Relaxed structures from a DFT study of an Al vacancy near the interface of SiO2 on the polar faces of Al0.25Ga0.75N

They can include metastable forms and reference structures, such as a clean host or a free molecule. Learned potentials proposed many of the starting structures, and made any amorphous part.

A periodic cell (Al39Ga118H12N150O146Si66, charge +4, net moment 1 μB), relaxed in HSE06:
531
Lattice="11.0371 11.4701 0 -11.9201 11.4701 0 0.8757 -0.6175 24.9292" pbc="T T T"
N 2.319 8.866 0.449
N -2.997 7.178 0.468
N -9.178 8.84 0.455
N -3.433 18.652 0.499
N -6.858 11.067 0.599
N 4.628 11.087 0.593
N -2.103 4.142 0.708
N -6.063 7.934 0.689
N 5.419 7.929 0.719
N -2.525 15.642 0.703
N 5.792 16.37 0.748
N 2.847 17.195 0.725
N -0.285 17.924 0.713
N 3.304 5.718 0.752
N -0.73 9.598 0.815
N 0.588 14.883 0.85
N -5.691 16.374 0.78
N -1.109 1.134 0.947
N 1.055 3.384 0.876
N 0.167 6.463 0.856
N -3.7 10.324 0.851
N 7.782 10.32 0.865
N -10.032 11.88 0.891
N 1.443 11.916 0.864
N -1.554 12.624 0.931
N -4.703 13.384 0.884
N 6.776 13.379 0.879
N -1.164 21.032 0.858
N -7.793 14.177 0.993
N 3.689 14.18 0.952
Ga -1.245 7.777 1.138
Ga -3.468 5.413 1.236
Ga 1.996 7.081 1.198
Ga -7.393 9.303 1.209
Ga 4.125 9.331 1.202
Al 1.049 10.105 1.231
Ga -1.63 19.184 1.234
Ga -0.345 4.631 1.271
Ga -4.282 8.523 1.287
Ga 7.225 8.511 1.313
Al -10.424 10.059 1.279
Ga -5.133 11.562 1.343
Ga 6.355 11.558 1.347
Ga -8.172 12.318 1.313
Ga 3.306 12.337 1.302
Ga -0.77 16.183 1.339
Ga -3.897 16.888 1.259
Ga 1.474 18.508 1.263
Al 5.022 6.18 1.415
Al 9.489 10.849 1.436
Al -2.005 10.886 1.42
Al 0.145 13.149 1.444
Ga 8.558 13.841 1.415
Ga -2.914 13.88 1.402
Ga 2.34 15.456 1.421
Al 4.567 17.648 1.37
Al 0.595 1.635 1.463
Ga 2.797 3.985 1.469
Ga -6.009 14.649 1.517
Ga 5.46 14.649 1.496
N -3.439 5.46 3.245
N -1.24 7.772 3.177
N -7.373 9.234 3.221
N 4.123 9.247 3.21
N 1.087 10.016 3.161
N -1.651 19.194 3.22
N 0.662 21.452 3.205
N 0.63 1.643 3.334
N -0.307 4.683 3.295
N 4.959 6.227 3.348
Ga 0.162 6.511 3.26
N 1.981 7.062 3.265
N -4.323 8.492 3.252
N 7.154 8.485 3.273
N -2.039 10.815 3.304
N 9.447 10.794 3.317
N -5.147 11.568 3.304
N 6.342 11.565 3.305
N -8.192 12.334 3.299
N 3.289 12.338 3.286
N 0.182 13.136 3.313
N -0.758 16.173 3.29
N -3.905 16.931 3.262
N 4.566 17.694 3.278
N 1.529 18.487 3.258
N 2.802 4.035 3.43
N -2.953 13.891 3.353
N 8.537 13.878 3.365
N -6.015 14.687 3.437
N 5.471 14.684 3.414
N 2.366 15.476 3.36
Al 2.39 8.829 3.803
Ga -0.695 9.54 3.811
Ga 1.508 11.834 3.85
Ga 1.034 3.421 3.937
Ga -2.103 4.212 3.901
Al 3.209 5.795 3.95
Ga -2.985 7.233 3.859
Al -6.065 7.993 3.85
Al 5.424 8.003 3.875
Ga -3.824 10.286 3.894
Ga 7.664 10.275 3.91
Ga -6.902 11.02 3.911
Ga 4.583 11.043 3.904
Ga -9.961 11.782 3.867
Ga -1.596 12.623 3.905
Ga 9.883 12.583 3.921
Ga -7.787 14.121 3.949
Ga 3.678 14.142 3.937
Ga 0.586 14.928 3.937
Ga -2.533 15.695 3.921
Al -5.611 16.455 3.943
Al 5.871 16.453 3.912
Al 2.818 17.227 3.902
Ga -0.277 17.96 3.872
Ga -3.404 18.698 3.901
Al 1.944 20.227 3.879
Ga -1.133 20.966 3.86
Ga -4.708 13.349 3.968
Ga 6.761 13.347 3.955
N 2.492 9.069 5.707
N -2.964 7.24 5.832
N -6.069 8.022 5.77
N 5.415 8.02 5.804
N -0.69 9.541 5.782
N -9.956 11.777 5.822
N 1.498 11.848 5.809
N -1.592 12.613 5.849
N 5.897 16.449 5.815
N -5.626 16.454 5.847
N 2.801 17.227 5.809
N 1.972 20.201 5.81
N -1.136 20.978 5.814
N 1.018 3.381 5.881
N -2.051 4.201 5.864
N -3.844 10.308 5.868
N 7.629 10.308 5.878
N -6.865 10.999 5.884
N 4.619 11.036 5.883
N 9.883 12.574 5.869
N -4.723 13.312 5.909
N 6.739 13.308 5.896
N -7.788 14.106 5.895
N 3.678 14.131 5.882
N 0.558 14.932 5.871
N -2.482 15.696 5.874
N -0.25 17.927 5.851
N -3.393 18.718 5.86
N 3.118 5.828 6.012
Ga -2.07 10.863 6.438
Al 1.493 18.449 6.42
Ga 0.633 1.507 6.485
Ga 2.78 3.806 6.525
Ga -3.412 5.456 6.529
Ga -4.364 8.531 6.495
Ga 7.207 8.511 6.51
Al -7.341 9.249 6.451
Al 4.226 9.3 6.464
Ga 1.035 10.106 6.457
Ga 9.441 10.755 6.454
Al -5.15 11.561 6.485
Al 6.342 11.56 6.484
Ga -8.201 12.273 6.489
Ga 3.267 12.332 6.468
Ga 0.179 13.131 6.466
Ga 8.5 13.8 6.456
Ga -2.936 13.889 6.456
Ga -6.003 14.652 6.509
Ga 5.451 14.664 6.484
Ga 2.341 15.439 6.452
Al -0.733 16.18 6.451
Ga -3.829 16.94 6.526
Ga 4.565 17.714 6.5
Ga -1.603 19.21 6.468
Ga 0.626 21.469 6.464
Al -0.392 4.258 6.585
Ga 5.08 6.282 6.597
N 2.018 6.362 6.643
Ga -1.459 8.046 6.567
N 2.014 6.547 7.897
N -0.72 16.138 8.335
N 1.504 18.427 8.322
N 0.668 1.551 8.424
N 2.837 3.849 8.423
N -0.288 4.613 8.35
N -1.168 7.777 8.392
N -7.282 9.219 8.365
N 4.22 9.223 8.369
N -10.394 10.08 8.428
N 1.071 10.109 8.411
N -2.013 10.753 8.37
N 9.459 10.755 8.388
N -5.138 11.566 8.381
N 6.348 11.575 8.382
N -8.226 12.327 8.439
N 3.248 12.351 8.427
N 0.22 13.052 8.409
N -2.924 13.847 8.373
N 8.554 13.841 8.371
N 5.444 14.694 8.437
N 2.382 15.388 8.386
N -1.626 19.239 8.415
N -3.426 5.437 8.471
N -6.402 6.241 8.492
N -4.321 8.472 8.455
N 7.151 8.479 8.474
N -6.033 14.686 8.46
N -3.856 16.907 8.476
N 5.127 6.238 8.55
Ga 0.099 6.417 8.857
Al 3.689 14.155 8.939
Ga -0.303 17.932 8.947
Ga 1.957 20.215 8.932
Ga 2.48 9.035 9.003
Ga -3.801 10.281 9.011
Ga 7.689 10.275 9.021
Ga -6.893 11.017 9.04
Ga 9.879 12.544 8.993
Ga -1.594 12.576 8.98
Ga -4.682 13.363 9.035
Ga 6.775 13.378 9.036
Al -7.753 14.083 8.976
Ga 0.604 14.872 9.04
Ga -2.473 15.628 9.022
Ga 2.842 17.154 9.033
Ga 1.071 3.321 9.101
Ga -2.098 4.134 9.053
Ga 3.418 5.565 9.071
Ga -2.986 7.221 9.133
Ga -0.681 9.575 9.132
Ga 4.608 11.094 9.051
Al -9.935 11.806 9.077
Al 1.533 11.895 9.071
Al 5.876 16.415 9.143
Ga -3.376 18.703 9.118
Ga -1.119 20.997 9.102
Al -6.048 7.998 9.159
Al 5.473 8.002 9.204
Al -5.534 16.391 9.174
N 0.215 6.471 10.746
N 2.376 8.658 10.828
N -7.811 14.18 10.799
N 3.669 14.193 10.768
N -2.027 4.091 10.937
N -3.75 10.277 10.917
N 7.72 10.284 10.931
N -1.597 12.57 10.872
N 9.875 12.574 10.885
N -2.464 15.563 10.927
N -0.265 17.95 10.868
N 1.943 20.145 10.865
N 1.012 3.285 11.016
N 3.224 5.711 10.992
N -2.904 7.234 11.048
N -6.921 11.01 11.018
N 4.545 11.014 11.021
N -9.9 11.848 11.018
N 1.585 11.851 11.006
N -4.641 13.37 10.979
N 6.829 13.379 10.977
N 0.568 14.768 10.979
N 2.78 17.185 11.011
N -6.108 8.07 11.14
N -0.62 9.582 11.091
N -5.58 16.382 11.117
N 5.896 16.397 11.095
N -3.366 18.704 11.053
N -1.065 21.045 11.096
Al 1.899 6.927 11.212
N 5.361 8.071 11.165
Al 1.453 18.413 11.202
Ga -0.265 4.656 11.512
Ga -5.101 11.567 11.524
Ga 6.382 11.573 11.534
Ga 3.398 12.488 11.549
Ga -0.703 16.134 11.533
Al 0.563 1.5 11.584
Ga -10.269 10.037 11.619
Ga -2.034 10.837 11.595
Ga 9.459 10.818 11.586
Ga -8.084 12.452 11.55
Al 0.124 13.004 11.563
Al -2.87 13.83 11.555
Al 8.598 13.818 11.57
Ga -6.07 14.53 11.608
Ga 5.392 14.549 11.584
Ga 2.324 15.357 11.647
Ga 2.778 3.863 11.674
Ga -3.309 5.395 11.679
Ga -1.111 7.731 11.715
Ga -4.245 8.539 11.693
Ga 7.256 8.535 11.705
Al -7.516 9.326 11.668
Al 3.978 9.326 11.68
Ga 1.195 10.069 11.652
Ga -3.725 16.866 11.677
Ga 5.019 6.202 11.825
Ga 4.542 17.68 11.807
Ga -1.561 19.197 11.756
O -6.839 13.424 13.035
O 4.612 13.427 13.02
O 2.633 9.693 13.075
O -8.794 9.761 13.108
O 0.231 0.892 13.181
H 2.833 3.85 13.195
O -0.069 5.25 13.199
H -0.776 7.809 13.212
O -0.185 12.347 13.155
O -2.557 13.579 13.234
H 2.386 15.225 13.165
O -4.961 11.372 13.285
O 6.498 11.388 13.296
O 8.892 13.584 13.25
O -0.517 16.604 13.262
H -1.371 19.309 13.276
O -2.743 5.242 13.367
O -3.912 8.897 13.449
O -3.201 16.705 13.38
O 7.525 8.905 13.466
O 4.97 6.02 13.63
O 4.553 17.503 13.62
O -2.377 11.018 13.707
O 9.075 11.025 13.741
Si -3.968 10.385 14.047
Si -1.589 12.526 13.958
Si 9.861 12.529 13.976
Si 7.488 10.394 14.06
Si -1.354 5.263 14.178
Si -1.816 16.687 14.201
O 3.277 7.685 14.595
Si 4.75 13.738 14.642
O 2.83 19.16 14.567
Si -8.468 9.27 14.688
Si 2.977 9.256 14.684
Si -6.699 13.725 14.655
O 5.93 14.875 14.735
O -5.52 14.86 14.764
O -7.074 10.022 14.919
O 4.342 10.072 14.861
Si 3.688 17.823 14.947
Si 4.134 6.343 14.975
O -8.172 14.182 15.13
O 3.282 14.185 15.132
O -1.229 4.004 15.162
O 2.994 5.215 15.246
O -1.381 6.568 15.159
O -1.752 15.436 15.209
O 2.547 16.692 15.202
O -1.808 17.995 15.181
O -0.837 1.453 15.495
O 5.159 12.48 15.548
O -1.257 12.9 15.482
O 6.875 10.448 15.563
O -4.551 10.456 15.558
O -6.3 12.463 15.555
O 1.187 3.199 15.694
O 0.717 14.691 15.672
Si 2.71 3.729 15.836
O -3.731 5.6 15.84
O -9.575 9.527 15.828
O 1.856 9.518 15.802
Si 5.332 10.908 15.842
Si 2.241 15.222 15.811
Si -6.097 10.897 15.868
O -4.157 17.044 15.881
Si -0.383 2.946 16.008
Si -0.841 14.401 16.014
Si 6.673 15.559 16.025
Si -4.788 15.533 16.064
O -6.46 6.586 16.317
O 5.036 6.58 16.332
Si -2.543 6.669 16.268
Si -2.964 18.119 16.289
O 8.654 8.247 16.507
O -2.848 8.262 16.511
O -0.573 9.646 16.643
O -0.981 21.099 16.636
O -3.78 14.472 16.743
O 7.71 14.512 16.679
O -6 15.738 17.121
O 5.477 15.75 17.1
Si 0.947 9.376 17.163
Si 0.537 20.849 17.173
Si 9.49 9.373 17.337
O 4.817 10.549 17.319
O 3.006 3.762 17.396
Si -2.018 9.384 17.354
O -6.582 10.568 17.36
O 2.522 15.281 17.374
O -0.864 3.071 17.556
O -2.876 10.732 17.637
O 8.634 10.73 17.587
O -1.295 14.504 17.572
Si 5.131 17.236 17.643
Si 5.588 5.756 17.661
O -2.03 6.16 17.715
O -2.456 17.632 17.744
O 1.063 7.916 17.899
O 0.65 19.398 17.926
Si -2.426 2.969 18.036
Si -2.849 14.423 18.081
O -10.049 10.532 18.239
O 1.428 10.516 18.227
O -4.571 6.276 18.459
O 6.919 6.263 18.482
O 4.389 5.626 18.724
Si 2.681 16.081 18.745
O 3.941 17.101 18.713
Si 3.136 4.596 18.751
O -1.605 8.898 18.846
O 8.396 13.052 18.805
O -2.037 20.379 18.841
Si -3.068 5.767 18.896
Si -6.544 11.011 18.917
Si 4.917 10.99 18.875
Si 8.027 11.494 18.903
O -3.039 13.047 18.879
Si -3.493 17.234 18.922
O -2.922 4.155 19.038
O 1.824 5.52 18.954
Si -3.449 11.501 18.968
O 1.379 17.005 19
O 6.456 11.339 19.096
O 4.059 12.349 19.105
O -7.426 12.36 19.134
O -3.337 15.623 19.068
O -5.019 11.394 19.185
Si 1.372 7.041 19.254
Si 0.941 18.532 19.291
Si 1.24 11.083 19.749
O 3.386 3.428 19.824
O -7.028 9.728 19.8
O 4.438 9.715 19.777
Si -10.238 11.09 19.763
O 2.951 14.887 19.785
O 2.102 1.167 19.975
O 2.595 7.786 20
O 1.671 12.625 19.956
O 2.169 19.27 20.036
Si -8.339 13.319 20.086
Si 3.149 13.314 20.055
Si -1.526 9.831 20.178
Si 9.944 9.846 20.17
O 8.658 10.802 20.227
O -0.29 10.859 20.175
O 11.191 10.86 20.194
O -2.584 6.482 20.258
O 0.094 6.864 20.259
O -2.819 10.773 20.274
O -3.022 17.955 20.283
O -0.349 18.379 20.284
Si -8.211 9.104 20.718
Si 3.254 9.086 20.688
O 2.13 10.238 20.801
O -9.337 10.256 20.812
Si -1.304 7.114 21.02
Si -1.751 18.606 21.046
O -1.433 8.702 21.313
O -1.922 20.196 21.317
O -7.597 13.37 21.522
O 3.904 13.366 21.482
O -6.131 11.241 22.104
O 5.359 11.23 22.086
O 3.616 8.632 22.221
O -7.836 8.676 22.252
O -1.394 6.449 22.539
Si -6.679 12.65 22.609
Si 4.81 12.646 22.576
O -1.835 17.947 22.563
O 5.354 4.202 23.241
O -5.324 8.646 23.179
O 6.104 8.65 23.222
O 4.905 15.673 23.237
O 1.54 7.328 23.343
O -0.447 15.765 23.306
O 1.113 18.797 23.265
O -1.256 1.925 23.391
O -2.699 4.112 23.406
O 0.005 4.304 23.4
O 2.752 4.705 23.416
O -4.091 6.26 23.392
O 7.382 6.259 23.416
O -5.493 13.428 23.406
O -1.738 13.408 23.407
O 6 13.421 23.369
O -3.144 15.609 23.425
O 2.308 16.178 23.36
Si 2.712 8.396 23.547
Ga -5.461 10.384 23.521
Ga 6.037 10.401 23.516
O 1.102 12.357 23.508
O 1.557 0.896 23.56
O 4.665 6.618 23.585
Si -2.537 6.747 23.643
O -2.74 8.335 23.574
O 8.701 8.327 23.594
O -1.143 10.36 23.647
O -3.719 10.919 23.6
O 7.78 10.915 23.599
O 4.229 18.091 23.55
Si 2.261 19.858 23.552
Ga 1.205 5.588 23.695
O -9.469 9.872 23.701
O 2.03 9.876 23.705
O 10.347 10.336 23.665
O 3.696 12.142 23.727
Ga -4.9 15.197 23.733
Ga 6.568 15.193 23.71
Ga 0.75 17.056 23.676
Si -2.974 18.211 23.678
Si -1.284 3.458 23.816
Si -5.337 7.24 23.836
O -7.783 12.136 23.768
Si -1.715 14.952 23.812
Si 3.758 16.557 23.848
Ga -0.192 0.583 23.879
Si 4.219 5.078 23.868
Si 6.146 7.239 23.866
Ga -0.647 12.082 23.865
Si 8.869 9.848 24.019
Si -2.618 9.862 24.004
Si 2.286 11.443 24.03
Si -9.19 11.418 24.057
H 0.075 9.115 24.728
H 1.989 2.722 24.782
H -3.872 12.742 24.789
H 7.617 12.731 24.783
H 1.492 14.259 24.755
H -0.34 20.512 24.767
H -6.829 13.605 24.908
H 4.657 13.598 24.868
